Sn5SSe4(100) surface [#139], thickness t = 8.4 Å | DFT-HSE06 | VBM depth below vacuum 4.89 eV
InGaPAs(010) surface [#25], thickness t = 10.2 Å | optPBE-vdW | VBM depth below vacuum 5.00 eV
Pb2SeTe(100) surface [#59], thickness t = 17.7 Å | DFT-HSE06 | VBM depth below vacuum 4.86 eV
InGa2N2As(100) surface [#44], thickness t = 3.4 Å | DFT-PBEsol | VBM depth below vacuum 4.33 eV
GeS2 [Fdd2], (010) surface, 9.4 Å film | DFT-HSE06 | VBM depth below vacuum 7.00 eV
CaTlTeI, Se_I in a sheet, 1/9 substitution | HISS (remark: doubtful) | VBM depth below vacuum 6.57 eV
BaTlAs(11-20) surface [#156], thickness t = 6.9 Å | HISS+SOC | VBM depth below vacuum 3.55 eV
Y5P4Sb(11-20) surface [#166], thickness t = 8.0 Å | DFT-HSE06 | VBM depth below vacuum 3.91 eV